crystal  symmetry  system  measured  method  remark  result
Sn2V5Hf  P-4m2, no. 115  -  -  r²SCAN  -  density of states within about 0.2 eV of the Fermi level 1.165 states/eV per atom
NiRaBr6  R-3m, no. 166  -  -  r²SCAN  -  density of states within about 0.2 eV of the Fermi level 0.340 states/eV per atom
Pd3Pt  Pmm2, no. 25  -  -  r2SCAN+SOC  -  density of states within about 0.2 eV of the Fermi level 1.862 states/eV per atom; mean Fermi velocity 2.202 10⁵ m/s
TaHf2C3  I4/mmm, no. 139  -  -  r2SCAN+SOC  -  density of states within about 0.2 eV of the Fermi level 0.198 states/eV per atom
Co2MnLu2  Immm, no. 71  -  -  DFT-LDA  -  density of states within about 0.2 eV of the Fermi level 1.005 states/eV per atom; spin polarisation near the Fermi level 2.76 %; largest spin moment on one atom 1.736 μB
PtSrAs  P-6m2, no. 187  -  -  HSE  -  density of states within about 0.2 eV of the Fermi level 0.391 states/eV per atom; mean Fermi velocity 7.454 10⁵ m/s
NiSbO2  C2221  +3% uniaxial strain along [100]  -  GGA-PBEsol  -  density of states within about 0.2 eV of the Fermi level 0.198 states/eV per atom; spin polarisation near the Fermi level -71.27 %; largest spin moment on one atom 0.933 μB; energy relative to the unstrained cell 3.324 meV/atom; uniaxial stress, positive in tension 2.714 GPa
GaZnY  P63mc, no. 186  at 8 GPa  -  MS2  -  density of states within about 0.2 eV of the Fermi level 0.169 states/eV per atom
CuScY  I4mm, no. 107  on the lattice of YScAg  -  r²SCAN  -  density of states within about 0.2 eV of the Fermi level 1.024 states/eV per atom; mean Fermi velocity 2.314 10⁵ m/s; largest spin moment on one atom 0.000 μB; Drude plasma energy (mean over directions) 2.779 eV; Drude plasma energy (in the basal plane) 2.909 eV; resistivity times mean free path, ρλ (mean over directions) 19.89 10⁻¹⁶ Ω m²
L21 Co2TiGe  -  -  -  PBEsol+SOC  -  density of states within about 0.2 eV of the Fermi level 0.424 states/eV per atom; largest spin moment on one atom 1.002 μB; largest orbital moment on one atom, in size 0.030 μB
rock-salt TiN  Fm-3m  +1% biaxial strain in the (001) plane  -  HSE  -  density of states within about 0.2 eV of the Fermi level 0.336 states/eV per atom; mean Fermi velocity 8.928 10⁵ m/s
TiC  P6/mmm, no. 191  -  -  HSE  -  density of states within about 0.2 eV of the Fermi level 0.294 states/eV per atom
AlWO4  Cmmm, no. 65  +2.4% biaxial strain in the (010) plane  -  rSCAN  -  density of states within about 0.2 eV of the Fermi level 0.168 states/eV per atom; energy relative to the unstrained cell 20.29 meV/atom; mean in-plane stress, positive in tension 13.40 GPa
GaCu2La  R-3m, no. 166  -  -  TPSS  -  density of states within about 0.2 eV of the Fermi level 0.716 states/eV per atom; mean Fermi velocity 4.146 10⁵ m/s
GaY3N  Pm-3m, no. 221  -  -  r²SCAN  -  density of states within about 0.2 eV of the Fermi level 0.375 states/eV per atom; Drude plasma energy (mean over directions) 3.263 eV; resistivity times mean free path, ρλ (mean over directions) 22.30 10⁻¹⁶ Ω m²
GaZnIr2  P4/mmm, no. 123  on the lattice of Ir2ZnAl  -  r²SCAN  -  density of states within about 0.2 eV of the Fermi level 0.196 states/eV per atom; mean Fermi velocity 10.90 10⁵ m/s; Drude plasma energy (mean over directions) 6.930 eV; Drude plasma energy (in the basal plane) 7.021 eV; Drude plasma energy (along c) 6.743 eV; resistivity times mean free path, ρλ (mean over directions) 11.15 10⁻¹⁶ Ω m²
Mn2P  P4/nmm  -  Mn2P (hexagonal, P-62m): ordered moment = 1.68 μB (for Mn, 4.2 K, Mn II site)  TASK  not the ground state  density of states within about 0.2 eV of the Fermi level 0.589 states/eV per atom; spin polarisation near the Fermi level -1.49 %; largest spin moment on one atom 3.629 μB
MoCo2  Cmcm  -  -  mBEEF  -  density of states within about 0.2 eV of the Fermi level 0.974 states/eV per atom
Pt5Ag3  Amm2, no. 38  -  -  r²SCAN  doubtful  density of states within about 0.2 eV of the Fermi level 0.676 states/eV per atom
NiVTa2  P4/mmm, no. 123  -  -  HSE  -  density of states within about 0.2 eV of the Fermi level 0.739 states/eV per atom; mean Fermi velocity 4.213 10⁵ m/s; shear modulus (Hill average) 60.85 GPa; Young's modulus (Hill average) 166.8 GPa; elastic constant C11 311.7 GPa; elastic constant C12 206.1 GPa
ZrTi3Cu4  P4mm  -  -  HISS  -  density of states within about 0.2 eV of the Fermi level 0.514 states/eV per atom
Cu2Si  P-62m, no. 189  -  -  GGA-PBEsol  -  density of states within about 0.2 eV of the Fermi level 0.237 states/eV per atom; shear modulus (Hill average) 45.08 GPa; Young's modulus (Hill average) 123.4 GPa; elastic constant C11 257.1 GPa; elastic constant C12 134.5 GPa; elastic constant C13 97.14 GPa
SnCuNiMg  F-43m, no. 216  -  -  r2SCAN+rVV10  -  density of states within about 0.2 eV of the Fermi level 0.281 states/eV per atom; mean Fermi velocity 9.245 10⁵ m/s; Drude plasma energy (mean over directions) 6.543 eV; resistivity times mean free path, ρλ (mean over directions) 10.79 10⁻¹⁶ Ω m²
Co2CaSi2  I4/mmm, no. 139  +1% uniaxial strain along [110]  -  HSE  -  density of states within about 0.2 eV of the Fermi level 0.221 states/eV per atom; energy relative to the unstrained cell 1.198 meV/atom; uniaxial stress, positive in tension 2.574 GPa